First-principles data

Compound & Case & Method & Remark & E(adsorbed products) − E(separated reactants) [eV] \\
\hline
chlorinated m-HfO2(-111) (2.3 terminal Cl/nm², 6.9 bridging Cl/nm²) & reaction Cl* + MoO2Cl2 → MoO2Cl3* (bound by one of its O in the place of that Cl), A = 1.31 nm² per cell & HSE06-D3(BJ)//r2SCAN+rVV10 & not checked against measurements; includes the strain of a crowded layer & -0.60 \\